Simulation summary

hexagonal Pd2Ge (P-62m), holes by r2SCAN + spin-orbit coupling (remark: The undoped crystal's own electrons and holes change the coefficient by 10 μV/K or more up to 10²¹ per cm³ at 300 K, up to 10²¹ at 600 K and up to 10²¹ at 900 K, and the second set's often at heavier doping and lower temperature too. Those values hang on the overlap, and on giving electrons and holes the same relaxation time. HSE06 gives these bands no gap) -> Seebeck coefficient at 900 K (doping 1e+18 per cm³) 10 μV/K, Seebeck coefficient at 900 K (doping 1e+19 per cm³) 10 μV/K, Seebeck coefficient at 900 K (doping 1e+20 per cm³) 10 μV/K, Seebeck coefficient at 900 K (doping 1e+21 per cm³) 10 μV/K
CsPrS2 (R-3m, #166), mobile holes (h⁺) by r2SCAN + spin-orbit coupling -> Seebeck coefficient at 900 K (doping 1e+18 per cm³) 797 μV/K, Seebeck coefficient at 900 K (doping 1e+19 per cm³) 599 μV/K, Seebeck coefficient at 900 K (doping 1e+20 per cm³) 403 μV/K, Seebeck coefficient at 900 K (doping 1e+21 per cm³) 224 μV/K